DFT results

When Mn on Ga's site next to a vacancy of N in wurtzite GaN (P63mc) (charge -1, spin 2, about C1 symmetry, nucleus: Mn with 3 N at 2.10 to 2.14 Å, part of the defect and with the most spin) is calculated with r2SCAN on HSE06 geometries (remark: not checked against measurements; may be spin-contaminated), the manganese-55 quadrupolar coupling constant is -34.5 MHz.